First-principles data

r2SCAN+rVV10 run on single Y atom adsorbed on monolayer WS2 (remark: this method missed its lab check on barriers) finished: lowest-barrier direction's hop activation energy = 0.518 eV
r²SCAN run on extra rhodium atom in sp² amorphous BN, charge state q = 0, arithmetic mean over cells (remark: not checked against measurements; the glass is a bond-switching model; the guest binds to a flaw of the glass in some cells; may be too low, as a lower state was found) finished: migration energy barrier to a distance of 10 Å, referenced to the lowest site = 1.78 eV
r²SCAN run on O vacancy occupied by a single H atom in amorphous In-Ga-Sn-O (In:Ga:Sn = 1:1:1), 0 charge state, H–Ga and H–In bond lengths 1.64 and 2.19 Å, shortest H···O distance 2.47 Å (remark: a learned potential made the glass) finished: net charge on H by Bader partitioning = -0.45 e
ωB97M-V//ωB97X-D3(BJ) run on the reactant complex of the gas-phase protolysis VOCl3 + (CH3)2NNH2 → VO(CH3N(CH3)NH)Cl2 + HCl, singlet (remark: not checked against measurements) finished: enthalpy relative to the separated reactants at 298 K = -65.4 kJ mol⁻¹